Computed values

With HSE06-D3(BJ)//r2SCAN+rVV10, we obtain for the reaction PH3(g) + H* → PH2* + H2(g) (exchange with a surface group; the two bonds swap partners) at a surface Si atom on H-covered Si(001)-2×1, strained by −3.0% in its plane (2.22 nm² cell) (remark: not checked against measurements) an adsorption energy before reaction (negative if bound) of -0.27 eV, a reaction energy (from the separated reactants to the separated products) of -0.36 eV, a reaction energy (from the separated reactants to the adsorbed products, before desorption) of -0.39 eV and a desorption energy of the gaseous product of 0.03 eV.